With HSE06 on r²SCAN+rVV10 geometries, we obtain for polar orthorhombic ZrO2 (Pca2₁) with C on 3.12% of anion sites, charge-compensated by vacancies on 3.12% of O sites (Zr32C2O60 cell, zero applied stress, homogeneous P reversal with polar → spacer and spacer → polar layer transformation) (remark: not checked against measurements) an activation barrier for ferroelectric switching of 44.7 meV per formula unit.